| Formula | Symmetry | System | Method | Remark | Result |
|---|---|---|---|---|---|
| monoclinic ZrO$_2$ | - | (La$_\text{Zr}$–N$_\text{O}$) defect complex, charge -1, spin 1/2, on the O site with 4 Zr at a mean 2.21 Å, about C1 symmetry, nucleus: O with 3 Zr at 2.05 to 2.17 Å, 2.85 Å from the atom with the most spin | PBEsol on HSE06 geometries | this charge is never the stable one | isotropic hyperfine interaction with the oxygen-17 nucleus -5.25 MHz; axial component of the ¹⁷O hyperfine tensor, (A∥ − A$_{iso}$)/2 -6.00 MHz; nuclear quadrupole coupling constant of ¹⁷O -0.52 MHz; net unpaired spin inside the atomic Voronoi polyhedron 0.038 electrons |
| θ-Al$_2$O$_3$ | C2/m | (Mg$_\text{Al}$–N$_\text{O}$) defect complex, charge +1, spin 1/2, on the O site with 3 Al at a mean 1.83 Å and the Al site with 6 O at a mean 1.93 Å, about C1 symmetry, nucleus: O with 3 Al at 1.76 to 1.88 Å, 2.56 Å from the atom with the most spin | r²SCAN on HSE06 geometries | in a test radical the isotropic part was over 25% off the all-electron value | isotropic hyperfine interaction with the oxygen-17 nucleus -9.38 MHz; axial component of the ¹⁷O hyperfine tensor, (A∥ − A$_{iso}$)/2 -5.30 MHz |
| ferroelectric orthorhombic HfO$_2$ | - | (C$_\text{O}$–Zr$_\text{Hf}$) defect complex, charge +1, spin 1/2, on the O site with 4 Hf at a mean 2.18 Å, about C1 symmetry, nucleus: O with 2 Hf at 2.03 to 2.08 Å and 1 Zr at 2.24 Å, 2.56 Å from the atom with the most spin | r²SCAN on HSE06 geometries | the electron may be partly the host's own; in a test radical the isotropic part was over 25% off the all-electron value | isotropic hyperfine interaction with the oxygen-17 nucleus -22.4 MHz; axial component of the ¹⁷O hyperfine tensor, (A∥ − A$_{iso}$)/2 -6.65 MHz |